First-principles data

Calculations on Fe5Mn3 [I4/mmm] with SCAN+rVV10 (remark: doubtful) yield an average DOS within approximately ±0.2 eV of the Fermi level of 0.639 states/eV per atom, a spin polarisation in the vicinity of the Fermi level of -15.85 % and a largest single-site spin moment (m_max) of 3.089 Bohr magnetons.

With DFT-r2SCAN, we obtain for Lu2Pt5Si2 [P4/mmm] an average DOS within approximately ±0.2 eV of the Fermi level of 0.321 states/eV per atom, a G_VRH of 65.12 GPa, a Young's modulus E in the Hill approximation of 174.4 GPa, an elastic tensor component C11 of 244.7 GPa, an elastic tensor component C12 of 123.9 GPa and an elastic tensor component C13 of 153.8 GPa.

Calculations on TaIrCo4 [F-43m] (+1.5% biaxial strain in the (001) plane, other dimensions held) with DFT-PBEsol yield an average DOS within approximately ±0.2 eV of the Fermi level of 1.615 states/eV per atom, a spin polarisation in the vicinity of the Fermi level of -61.20 %, a largest single-site spin moment (m_max) of 1.342 Bohr magnetons, a MAE (positive for easy axis) of 0.026 meV per atom, a K_MCA (> 0 for an easy axis) of 0.347 MJ/m³ and a μ_orb of the most magnetic element of 0.057 Bohr magnetons.

Calculations on ScPd2Ga7 [I4/mmm] with AM05 yield an average DOS within approximately ±0.2 eV of the Fermi level of 0.276 states/eV per atom.

Calculations on AgAu4PdSn2 [Pmm2] with DFT-PBEsol yield an average DOS within approximately ±0.2 eV of the Fermi level of 0.317 states/eV per atom.

With DFT-HSE06, we obtain for Pt5PbP [P4/mmm] an average DOS within approximately ±0.2 eV of the Fermi level of 0.250 states/eV per atom.

Calculations on Ni2PtCu4Al3 [P3m1] (at 16 GPa) with SG4 yield an average DOS within approximately ±0.2 eV of the Fermi level of 0.373 states/eV per atom.

With r2SCAN+rVV10, we obtain for TaNb6 [I4/mmm] (+2.4% biaxial strain in the (001) plane, other dimensions held) an average DOS within approximately ±0.2 eV of the Fermi level of 1.552 states/eV per atom.

Calculations on Sr2N [R-3m] with rev-vdW-DF2 yield an average DOS within approximately ±0.2 eV of the Fermi level of 0.337 states/eV per atom and an avg. Fermi velocity v_F of 4.500 10⁵ m/s.

With TM, we obtain for Nb2Mo2AgCu3 [P4mm] an average DOS within approximately ±0.2 eV of the Fermi level of 0.800 states/eV per atom.

Calculations on Zr6AlSnC2 [Fm-3m] with SOGGA yield an average DOS within approximately ±0.2 eV of the Fermi level of 0.541 states/eV per atom.

Calculations on HfRh4In2Si [P4/mmm] (+1% biaxial strain in the (001) plane) with DFT-HSE06 yield an average DOS within approximately ±0.2 eV of the Fermi level of 0.387 states/eV per atom, an E_strained − E_unstrained of 2.613 meV per atom and an average in-plane stress (tensile positive) of 2.613 GPa.

Calculations on BaRh3Pb2 [P6/mmm] with rev-vdW-DF2 yield an average DOS within approximately ±0.2 eV of the Fermi level of 0.478 states/eV per atom.

Calculations on Np [Im-3m] with DFT-PBEsol yield an average DOS within approximately ±0.2 eV of the Fermi level of 3.320 states/eV per atom and an avg. Fermi velocity v_F of 2.919 10⁵ m/s.

Calculations on LiMgPt3Si [R3m] with DFT-PBEsol yield an average DOS within approximately ±0.2 eV of the Fermi level of 0.314 states/eV per atom.

With DFT-r2SCAN, we obtain for ordered HgS0.25Se0.75 [C2/m] an average DOS within approximately ±0.2 eV of the Fermi level of 0.460 states/eV per atom.

With OFR2, we obtain for VRu3 [Pm-3m] an average DOS within approximately ±0.2 eV of the Fermi level of 1.158 states/eV per atom and an avg. Fermi velocity v_F of 4.436 10⁵ m/s.

Calculations on Sb2AgTe4 [P3m1] with r2SCAN+rVV10 yield an average DOS within approximately ±0.2 eV of the Fermi level of 0.450 states/eV per atom.

With DFT-r2SCAN, we obtain for ordered Hf0.5Zr0.5PtPd2 [P4/mmm] (+1.6% biaxial strain in the (110) plane) (remark: doubtful: the average over energy may be far from the value at the Fermi level itself, and can even change the other way) an average DOS within approximately ±0.2 eV of the Fermi level of 0.255 states/eV per atom.

Calculations on Sc4PtPd2Zn [R-3m] with r2SCAN+rVV10 yield an average DOS within approximately ±0.2 eV of the Fermi level of 0.644 states/eV per atom.

Calculations on Cu2HgSnSeS2Te [Cm] with BEEF-vdW yield an average DOS within approximately ±0.2 eV of the Fermi level of 0.098 states/eV per atom.

With vdW-DF2, we obtain for Pt2NiAuAl6 [P3m1] an average DOS within approximately ±0.2 eV of the Fermi level of 0.191 states/eV per atom.

Calculations on epsilon-Fe2N-type W2C (+0.8% uniaxial strain along [0001]) with DFT-PBEsol yield an average DOS within approximately ±0.2 eV of the Fermi level of 0.578 states/eV per atom, an E_strained − E_unstrained of 0.842 meV per atom and a longitudinal stress in uniaxial tension (+) or compression (−) of 2.797 GPa.

With LAK, we obtain for SrGa2 [P6/mmm] (+1.5% uniaxial strain along [1-100]) an average DOS within approximately ±0.2 eV of the Fermi level of 0.428 states/eV per atom, an avg. Fermi velocity v_F of 5.551 10⁵ m/s, an E_strained − E_unstrained of 2.472 meV per atom and a longitudinal stress in uniaxial tension (+) or compression (−) of 1.917 GPa.